Computed values

| formula | symmetry | method | result | measured |
|---|---|---|---|---|
| Ag3O4 | P2_1/c | r2SCAN | D_calc 7.03 g/cm³; energy relative to competing phases 42 meV per atom; cohesive energy 2.93 eV/atom; total density of states (TDOS) at E_F 0.38 per eV per atom | - |
| Zr8Pd3Ag | P4/mmm | r2SCAN | D_calc 7.87 g/cm³; energy relative to competing phases 0 meV per atom; cohesive energy 5.45 eV/atom; total density of states (TDOS) at E_F 0.56 per eV per atom | - |
| CdZn4Se5 | I-4m2 | r2SCAN | D_calc 5.35 g/cm³; energy relative to competing phases 9 meV per atom; cohesive energy 2.78 eV/atom | - |
| Ca2Ni12As7 | P-6 | r2SCAN | D_calc 7.61 g/cm³; energy relative to competing phases 9 meV per atom; cohesive energy 4.29 eV/atom; total density of states (TDOS) at E_F 0.72 per eV per atom | - |
| distorted infinite-layer CaFeO2 | - | r2SCAN+U | D_calc 4.15 g/cm³; energy relative to competing phases 35 meV per atom | - |
| RhHf6Mo11O48 | Cm | r2SCAN+rVV10 | D_calc 5.03 g/cm³; energy relative to competing phases 66 meV per atom; cohesive energy 6.20 eV/atom | - |
| TiTa2N4 | Cmcm | r2SCAN | D_calc 10.45 g/cm³; energy relative to competing phases 141 meV per atom; cohesive energy 6.99 eV/atom; total density of states (TDOS) at E_F 0.28 per eV per atom | - |
| ErAgPb | P-62m | r2SCAN | D_calc 11.12 g/cm³; energy relative to competing phases 22 meV per atom; total density of states (TDOS) at E_F 0.12 per eV per atom | - |
| Ba2NbN3 | C2/c | r2SCAN | D_calc 5.62 g/cm³; energy relative to competing phases -116 meV per atom; cohesive energy 5.39 eV/atom | - |
| Hg2CdSeS2 | Cmc2_1 | r2SCAN+rVV10 | D_calc 6.86 g/cm³; energy relative to competing phases 43 meV per atom; cohesive energy 2.33 eV/atom | - |
| Cd2Si2BiP3 | C2 | r2SCAN+rVV10 | D_calc 5.15 g/cm³; energy relative to competing phases 112 meV per atom; cohesive energy 3.28 eV/atom | - |
| Y8ZnSc18N27 | P3m1 | r2SCANh | D_calc 4.92 g/cm³; energy relative to competing phases 84 meV per atom | - |
| RhTaO4 | I4_1md | r2SCAN+rVV10 | D_calc 8.63 g/cm³; energy relative to competing phases 12 meV per atom; cohesive energy 6.45 eV/atom | - |
| Mg3CdSe4 | Pmn2_1 | r2SCAN | D_calc 3.87 g/cm³; energy relative to competing phases 1 meV per atom; cohesive energy 3.33 eV/atom | - |
| Pt3CuAl | Cmcm | r2SCAN | D_calc 15.96 g/cm³; energy relative to competing phases 12 meV per atom; cohesive energy 5.53 eV/atom; total density of states (TDOS) at E_F 0.38 per eV per atom | - |
| alpha-PbO2-type ZnF2 | - | r2SCAN+rVV10 | D_calc 5.10 g/cm³; energy relative to competing phases -2559 meV per atom; cohesive energy 3.74 eV/atom | ZnF2 (P42/mnm): cohesive energy = 3.63 eV per atom (heats of formation); ZnF2 (tetragonal, P42/mnm): density = 4.84 g/cm³ |
| Mn2Ni2GeSi | Pmc2_1 | r2SCAN | D_calc 7.21 g/cm³; energy relative to competing phases 9 meV per atom; cohesive energy 4.47 eV/atom; total density of states (TDOS) at E_F 0.33 per eV per atom | - |
| CeCu4Al2 | Pnma | r2SCAN | D_calc 6.90 g/cm³; cohesive energy 4.15 eV/atom; total density of states (TDOS) at E_F 0.536 per eV per atom | - |
| (NH4)2PtCl6 | Fm-3m | r2SCAN+rVV10 | D_calc 3.21 g/cm³; energy relative to competing phases 6 meV per atom; cohesive energy 3.22 eV/atom | density = 3.065 g/cm³ (I1_1 cubic) |
| Ti4Ga3Ge5 | I-4m2 | r2SCAN | D_calc 6.63 g/cm³; cohesive energy 4.32 eV/atom; total density of states (TDOS) at E_F 0.458 per eV per atom | - |
| Ni47Ge16As | I4/mmm | r2SCAN | D_calc 9.32 g/cm³; energy relative to competing phases 28 meV per atom; cohesive energy 4.65 eV/atom; total density of states (TDOS) at E_F 0.35 per eV per atom | - |
| Mg7Zn16AlAs16 | C2/m | B3LYP | D_calc 5.04 g/cm³; energy relative to competing phases 87 meV per atom | - |
| AgZnInTe3 | Cm | r2SCAN | D_calc 5.77 g/cm³; energy relative to competing phases 15 meV per atom; cohesive energy 2.68 eV/atom | - |
| In2TeS2 | Cc | r2SCAN+rVV10 | D_calc 4.77 g/cm³; energy relative to competing phases 64 meV per atom; cohesive energy 3.38 eV/atom | - |